Formula  Symmetry  Case  Theory  Remark  Calculated band gap [eV]  expt.
orthorhombic In<sub>3</sub>AlP<sub>3</sub>Sb  Pmm2  -  HSE06  -  1.31  -
tetragonal FePtNi<sub>3</sub>  I4mm  (001) in-plane biaxial strain of -2%  PBE  -  0.00  -
zinc-blende GaP  F-43m  -  HSE06  -  2.29  band gap 2.26 eV (cubic, 300 K)
rhombohedral Al<sub>2</sub>SeS  R3m  P = 3 GPa  HSE06  -  1.64  -
tetragonal Ga<sub>2</sub>AlPAs<sub>2</sub>  I-4m2  (001) in-plane biaxial strain of +1%  r2SCAN  -  1.66  -
orthorhombic Ta<sub>2</sub>VW<sub>3</sub>  Cmmm  -  rev-vdW-DF2  -  0.00  -
trigonal ScLuO<sub>3</sub>  P3m1  -  GW (G₀W₀@PBE)  doubtful: the result may have an error that comes from the set-up or the analysis  4.38  -
orthorhombic SiO<sub>2</sub> (silica)  Cmcm  (100) in-plane biaxial strain of +1%  PBEsol  -  5.47  unstrained SiO2 (phase not stated): band gap 9.0 eV (300 K)
antifluorite potassium telluride  -  P = 2 GPa  r2SCAN+D3(BJ)  -  2.92  -
trigonal InAlNSb  P3m1  uniaxial strain ε = -1% along [0001]  PBE  -  0.00  -
monoclinic NaCrO<sub>2</sub> (sodium chromite)  C2/m  -  HSE06  -  4.54  -
cubic BTO  -  -  GW (G₀W₀@PBE)  -  3.05  band gap 3.41 eV (thermal gap from high-temperature equilibrium conductivity (above 600 C), conductivity minimum vs PO2)
orthorhombic lanthanum yttrium oxide  -  -  r2SCAN0  -  7.47  -
orthorhombic Y<sub>3</sub>NbO<sub>7</sub>  Cmmm  P = 10 GPa  HSE06@PBE  -  4.73  -
diamond-cubic germanium  -  -  r2SCAN+rVV10  -  0.41  -
stannite copper zinc germanium selenide  I-42m  P = 4 GPa  PBEsol  -  0.00  Cu2ZnGeSe4 (phase not stated) at ambient pressure: band gap 1.57 eV (300 K, direct, average or recommended value)